DFT results

Within ωB97M(2)//PBE0-D3(BJ), the gas-phase reaction GaMe3(AsH3) → GaMe3 + AsH3 (remark: this method missed its lab check) is found to have a bond dissociation enthalpy at 298 K of 22.7 kJ/mol.
Within r²SCAN+rVV10, the reaction N-H* + Hf(NMe2)4 → N-Hf(NMe2)3* + HNMe2 (first ligand exchange) on amorphous Si3N4 with 4.3 NH2 and 4.3 NH per nm² (1.16 nm² surface cell) (remark: not checked against measurements; one patch of a glass that a learned potential made) is found to have a reaction energy (from the separated reactants to the separated products, at the best site found) of -1.24 eV.
the reaction BI3* → BI2* + I* on Mo(110) precovered with 23.2 B per nm² (1.12 nm² cell) was studied in harmonic transition-state theory on rev-vdW-DF2 (remark: this method missed its lab check on clean surfaces' barriers), where its log10 of the backward rate constant in s⁻¹ (300 °C, per site at unit coverages) equals 6.1 and its log10 of the reaction probability per collision from the gas (300 °C) equals 0.0.
the gas-phase reaction BCl2(NiPr2) → BHCl2 + iPrN=CMe2 was studied in ωB97M-V//PBE0-D3(BJ) (remark: not checked against measurements), where its reaction enthalpy at 298 K equals 194.5 kJ/mol, its Gibbs energy of reaction at 298 K and 1 bar equals 135 kJ/mol, its Gibbs energy of reaction at 500 K and 1 bar equals 94 kJ/mol and its Gibbs energy of reaction at 700 K and 1 bar equals 54 kJ/mol.
Within HSE06 ΔSCF on r²SCAN+rVV10 geometries, a Cl atom (in Cl4Si2; bonded to Si, and to Hf of the surface; one of 2 alike) of reacted Si2Cl6 (split into Cl4Si2 (on Hf and O) and 2 × Cl (on Hf)) on bare monoclinic HfO2(-111) (coverage 0.76 per nm²) (remark: not checked against measurements; other products may be lower) is found to have a core-level Cl 2p3/2 binding-energy shift (relative to Cl bonded to Si in gaseous Si2Cl6) of -0.66 eV.
An O atom (bonded to 1 In, 1 Ga and 2 Zn; 4.00 Å from the defect) at interstitial H (charge +1; as a hydroxyl; nearest metals Zn at 2.4 Å, In at 2.6 Å, In at 2.7 Å, Zn at 2.9 Å and Zn at 3.0 Å) in amorphous InGaZnO4 (cooled at 3 K/ps) was studied in LAK on r²SCAN geometries (remark: such values missed their lab check; a learned potential made the glass), where its quadrupole coupling C_Q of ¹⁷O equals -2.76 MHz.
Within RPBE ΔSCF on r²SCAN+rVV10 geometries, a surface Ru atom (bonded to 6 Al and 4 Ru, and to I of the adsorbate; 0.1 Å above the adsorbate-free surface's top heavy atom; one of 5 alike) beside reacted SiI4 (split into ISi (on Ru) and 3 × I (on Ru)) on clean RuAl(110) (at a coverage of 1.00/nm²) (remark: its lab check passed, but had no case like this; its calibration, in a metal, may not carry over; other products may be lower) is found to have a core-level Ru 3d5/2 binding energy (from the Fermi level, calibrated to one measured line) of 278.78 eV.
Within PBE0-D3(BJ)//ωB97X-D3(BJ), the dissociative (e,2e) ionization of gas-phase HfCl(NH2)3 to NH2⁺ and neutral HfCl(NH2)2 (remark: not checked against measurements) is found to have a thermochemical threshold energy at 0 K of 15.58 eV.
Within HSE06-D3(BJ)//r²SCAN+rVV10, the etch step (*O)3SiF + COF2(g) → (*O)2SiF2 + *OCOF (COF2 breaking the Si-O back bond) on (101) surface of α-cristobalite SiO2 with a single-silanol density of 4.9 nm⁻² (1.63 nm² surface cell) (remark: not checked against measurements) is found to have an adsorption energy before reaction (negative if bound) of -0.43 eV, a reaction energy (from the separated reactants to the product) of 0.12 eV and a reaction energy (from the separated reactants to the product, at the best site found) of -0.05 eV.
Within RPBE//rev-vdW-DF2, the reaction SiH3N(CH3)2* → N(CH3)2* + SiH3* on Si-terminated PtSi(011) (axes b < a < c) (remark: not checked against measurements) is found to have a reaction energy (each species adsorbed separately) of -1.00 eV.
Within LDA, cation-anion co-doped bulk AlN in the graphite-like hexagonal phase (sheets held planar, Ca replacing 8.33% of cations and O replacing 8.33% of anions) (fully relaxed, single Al44Ca4N44O4 SQS) (remark: not checked against measurements) is found to have an energy relative to the wurtzite phase of 165.8 meV per formula unit.
Within DLPNO-CCSD(T)/CBS//B3LYP-D4 plus ωB97M-V/SMD solvation, the splitting in aqueous solution, by the F⁻ anion with the NH4⁺ cation, of the Si–N bond in the SiF3-NHSiH3 cluster used to model silicon nitride (associative route in 1 M pre-associated etchant with 3 extra explicit solvent waters) (remark: this method missed its lab check; in ωB97M-V/SMD it lies below a neighboring minimum, so is no barrier from that side) is found to have a Gibbs energy of the second transition state relative to the separated reactants (Si-O forms, 25 °C) of 11.6 kJ/mol and a Gibbs energy of the fourth transition state relative to the separated reactants (2 H transfers, 25 °C) of -16.6 kJ/mol.
Within r²SCAN+rVV10, wurtzite ZnO with 50% Mg on the cation sublattice, the Mg atoms filling neighboring basal planes in turn (Zn24Mg24O48 supercell, zero stress) is found to have a mean Born effective charge of Mg (perpendicular to c) of 1.80 e, a mean Born effective charge of Mg (along c) of 2.12 e, a mean Born effective charge of Zn (perpendicular to c) of 2.08 e, a mean Born effective charge of Zn (along c) of 1.84 e, a mean Born effective charge of O (perpendicular to c) of -1.94 e and a mean Born effective charge of O (along c) of -1.98 e.
(cyclopentadienyl)tris(dimethylamido)hafnium adsorbed on a full inhibitor layer of 1,2,4-triazole (bound by triazole → C2H2N3* + ½ H2; 5.4 per nm²), less one molecule per cell, on clean Cu(111) (1.48 nm² supercell) was studied in optB88-vdW//r²SCAN+rVV10 (remark: not checked against measurements; the inhibitors move aside, over an unknown barrier), where its molecular adsorption energy (negative if bound) equals -1.46 eV.
Within r²SCAN, the O_i–H_i center in corundum (alumina) (charge +1, C1 symmetry, local vibrational mode: the 4th highest of 4, mainly a stretch of O-O) (remark: its lab check passed, but had no case like this) is found to have an isotope shift of the harmonic wavenumber (¹⁸O in place of ¹⁶O at the defect's O) of -27.9 cm-1 and an isotope shift of the harmonic wavenumber (¹⁸O in place of ¹⁶O at an O 1.45 Å from the defect's O) of -26.3 cm-1.
The reaction [C2H3O2]* + HfCl4 → Cl* + [C2H3O2]HfCl3* at a full inhibitor layer of acetic acid (bound by AcOH → C2H3O2* + ½ H2; 7.4 per nm²), less one molecule per cell, on bare W(110) (1.48 nm² cell, gas at 10 Pa) was studied in transition-state theory on rev-vdW-DF2//r²SCAN+rVV10 (remark: not checked against measurements; the product can fall back, so it assumes a further step that takes 1 s; with estimated vibrations), where its log10 of the net rate per site in s⁻¹, ignoring competing reactions (150 °C) equals -24.1, its log10 of the net rate per site in s⁻¹, ignoring competing reactions (250 °C) equals -22.2 and its log10 of the net rate per site in s⁻¹, ignoring competing reactions (350 °C) equals -20.8.
Within HSE, an O vacancy near the interface of SiO2 on 4H-SiC(11-20) (0.6 Å into the amorphous SiO2 from interface 2, at a site bonded to 1 C + 1 Si) (remark: one site in one model) is found to have a net spin moment (charge state +1) of 1 μB, a shortest distance across the vacancy, C-Si (charge state +1) of 3.67 Å and a largest Hirshfeld spin of one atom, on C (charge state +1) of 0.60 μB.
interstitial O at the Σ7 (321)[-111] symmetric tilt grain boundary in CsCl-type NiAl (1 solute atom per 0.92 nm²) was studied in r²SCAN (remark: not checked against measurements), where its segregation energy from an interstitial site in bulk NiAl (negative if bound) (most stable site) equals -1.55 eV.
Within RPBE//r²SCAN+rVV10, the reaction H* + H* → H2(g) (recombinative desorption) at two neighbouring rebonded atoms at a step's foot (Si-H and Ge-H) on stepped Si(001)-(2×1) (rebonded SB steps, otherwise clean) (4.73 nm² surface cell) (remark: r2SCAN+rVV10 missed its lab check on barriers; a structure isn't fully relaxed; the steps were kept buckled, though a level form with spins is lower in some methods) is found to have an activation barrier of 1.62 eV and a reverse barrier (from the adsorbed products) of 0.31 eV.
the transition structure for formation of BClF2 and BCl2F via gas-phase ligand exchange of BF3 with BCl3 (singlet PES, step 1/2) was studied in ωB97X-D3(BJ), where its B-F distance (bond that the reaction forms) equals 1.65 Å and its B-F Mayer bond order (bond that the reaction forms) equals 0.56.
Within optB88-vdW//r²SCAN+rVV10, the reaction O-H* + RuCpEt(CO)2 → O-RuEt(CO)2* + CpH (RuCpEt(CO)2 = dicarbonyl(cyclopentadienyl)(ethyl)ruthenium) on amorphous Ta2O5 film surface with an areal OH density of 4.7/nm² (1.27 nm² supercell) (remark: not checked against measurements; one patch of a glass that a learned potential made; the slab has a lower form) is found to have a reaction energy (from the separated reactants to the adsorbed products) of -0.44 eV, a reaction energy (from the separated reactants to the separated products) of 0.59 eV and a desorption energy of the gaseous product of 1.03 eV.
layered hexagonal (held flat) ZnO with uncompensated vacancies on 2.08% of the O sites (stress-free, Zn48O47 cell) was studied in r²SCAN+rVV10 (remark: not checked against measurements), where its energy relative to the wurtzite phase equals 110.8 meV per formula unit.
Within LDA, an anti-aligned SnS2 bilayer with a lateral offset midway between those of AbC AcB and AbC BaC stacking (under a normal load of 1 GPa, stacking sequence read from the bottom, uppercase = anion) (remark: not checked against measurements) is found to have an energy (enthalpy) relative to AbC AcB stacking of 33.49 meV per unit cell and an interlayer spacing between the facing atomic planes of 2.787 Å.
A Ga_i center in wurtzite gallium nitride in P6_3mc, #186 (ground-state structure at each charge state q) was studied in HSE (remark: not checked against measurements), where its change in formation energy at a hydrostatic volume change of -1.5% (charge +2, Fermi level at the valence band top) equals 337 meV, its change in formation energy at a hydrostatic volume change of +1.5% (charge +2, Fermi level at the valence band top) equals -327 meV, its change in formation energy at +2% biaxial strain in the (001) plane (charge +2, Fermi level at the valence band top) equals -369 meV, its change in formation energy at -1% strain under uniaxial stress along [100] in the most favourable orientation (charge +2, Fermi level at the valence band top) equals 184 meV and its change in formation energy at +1% strain under uniaxial stress along [100] in the most favourable orientation (charge +2, Fermi level at the valence band top) equals -37 meV.